monoclinic Ag<sub>2</sub>BiTeI<sub>3</sub> (Pm, No. 6) by r²SCAN+D4 → cell volume per atom 37 Å³/atom
CsSbBr6 (F-43m) by r²SCAN+rVV10 → cell volume per atom 38 Å³/atom
TlCr5Te8 (C2/m) by r2SCAN → cell volume per atom 27 Å³/atom
LiNi2Si2 (Pbcm) by r2SCAN → cell volume per atom 12 Å³/atom
orthorhombic SrAlSbTe<sub>4</sub> (Pmma, No. 51) by r2SCAN → cell volume per atom 37 Å³/atom
TaNi4P2 (P42/mnm) by PBE → cell volume per atom 12 Å³/atom
tetragonal CsNaSnTe<sub>2</sub> (cesium sodium tin telluride) (I-4m2, No. 119) by r2SCAN → cell volume per atom 41 Å³/atom
monoclinic Li<sub>3</sub>AlHfO<sub>5</sub> (lithium aluminum hafnium oxide) (Cm, No. 8) by r2SCAN → cell volume per atom 9 Å³/atom